First-principles data

r²SCAN predicts that ZrFe₅ (space group P6/mmm) has an absorption cross section per unit volume of a small sphere in water from 400 to 700 nm of 14 μm²/μm³ and an absorption cross section per unit volume of a small sphere in water from 700 to 1350 nm of 4.2 μm²/μm³.

r²SCAN gives ZrPt₅Si (space group P4/mmm) a formation energy per atom of -1.01 eV per atom.

r²SCAN predicts that NiAs-type cobalt monoarsenide has a reflectance (λ = 450 nm) of 34 %, a reflectance (λ = 550 nm) of 50 %, a reflectance (λ = 633 nm) of 54 % and a reflectance (λ = 650 nm) of 56 %.

r²SCAN predicts that Sc2RhSi2 (space group C2/m) has an average imaginary part of the interband relative permittivity (800–2500 nm) of 28.